Crystal & Space group & Functional & Result \\
\hline
Ca2H2(CN2) & P-3m1, No. 164 & r2SCAN meta-GGA & first-neighbor distance r(C–N) 1.23 Å; first-neighbor distance r(Ca–H) 2.32 Å \\
Sr6Sb2AsP & P2_1/c, No. 14 & r2SCAN+rVV10 & first-neighbor distance r(Sr–P) 2.97 Å; first-neighbor distance r(Sr–As) 3.02 Å; first-neighbor distance r(Sr–Sb) 3.31 Å \\
YRhPd2B & P4/mmm & r2SCAN meta-GGA & first-neighbor distance r(Rh–B) 2.07 Å; first-neighbor distance r(Pd–B) 2.15 Å; first-neighbor distance r(Y–Pd) 2.98 Å \\
BaGa2O(BO3)2 & R32 & r2SCAN meta-GGA & first-neighbor distance r(B–O) 1.37 Å; first-neighbor distance r(Ga–O) 1.74 Å; first-neighbor distance r(Ba–O) 2.70 Å \\
C16H15ClN2O6 & P-1, No. 2 & r2SCAN+rVV10 & first-neighbor distance r(C–Cl) 1.73 Å \\
HfAuAl2 & P4/mmm, No. 123 & r2SCAN meta-GGA & first-neighbor distance r(Au–Al) 2.87 Å; first-neighbor distance r(Hf–Al) 2.87 Å \\
Rb3La2NpSe6 & C2/m & r2SCAN+rVV10 & first-neighbor distance r(Np–Se) 2.97 Å; first-neighbor distance r(La–Se) 3.02 Å; first-neighbor distance r(Rb–Se) 3.44 Å \\
LaThTaN4 & I4mm, No. 107 & r2SCAN meta-GGA & first-neighbor distance r(Ta–N) 2.02 Å; first-neighbor distance r(La–N) 2.25 Å; first-neighbor distance r(Th–N) 2.47 Å \\